With PBE0-D3(BJ), we obtain for gaseous ScF (remark: a ground state's spin is unsure) a Sc-F distance (centre to ligand) of 1.798 Å, an intrinsic atomic orbital charge on the central Sc of 0.50 e and a Bader charge on the central Sc of 0.74 e.